Computed values

Pt(111)/HfO$_{2}$(011) [Pbca] interface by r2SCAN+rVV10 => shortest distance across 2.02 Å, interface dipole 0.744 eV